crystal  case  theory  remark  log10 of the uptake rate on TiN(100) over that on Si3N4 (150 °C)  log10 of the uptake rate on TiN(100) over that on Si3N4 (250 °C)  log10 of the uptake rate on TiN(100) over that on Si3N4 (350 °C)
pristine TiN(100) compared to amorphous Si₃N₄ bearing NH₂ (4.3 nm⁻²) and NH (4.3 nm⁻²)  initial uptake of tricarbonyl(trimethylenemethane)ruthenium after the inhibitor butyltrihydroxysilane (100 Pa; a full layer wherever it stays), 10 Pa precursor partial pressure  transition-state theory on optB88-vdW//r2SCAN+rVV10 (no better than guessing on published processes)  r2SCAN+rVV10 missed its lab check on sticking probabilities; first steps on ideal surfaces, not a film's selectivity; one patch of a glass that a learned potential made; the slab has a lower form; this approach missed its lab check on selectivity; uptake on Si3N4 is rough; uptake on TiN(100) may be too low  -79.7  -64.9  -54.8